First-principles data

ordered Ir₂Ge₀.₅Si₀.₅ [R3̄m] | r²SCAN | density of states within about 0.2 eV of the Fermi level: 0.812 states/eV per atom
platinum (Pt) [Fm3̄m] | GGA-PBE | density of states within about 0.2 eV of the Fermi level: 1.888 states/eV per atom | mean Fermi velocity: 4.041 10⁵ m/s | shear modulus (Hill average): 55.81 GPa | Young's modulus (Hill average): 155.8 GPa | elastic constant C11: 307.9 GPa | elastic constant C12: 220.1 GPa; vs lab value: shear modulus = 60.8 GPa (fcc (A1)), Young's modulus = 170 GPa (polycrystal, wire), C11 = 346.7 GPa (cubic, single crystal), C12 = 251 GPa (fcc)